LDA gives B1 MgO with 4 substitutional Ca on the Mg sublattice per 16-formula-unit supercell (single quasirandom configuration, fully relaxed at zero pressure) (remark: not checked against measurements) an energy relative to 0.75 rock-salt MgO + 0.25 rock-salt CaO of 156.4 meV per formula unit.
PBEsol predicts that a (001) superlattice of rock-salt MgO and CaO (3 and 1 cation planes in turn, stress-free) (remark: not checked against measurements) has an energy relative to 0.75 rock-salt MgO + 0.25 rock-salt CaO of 198.4 meV per formula unit.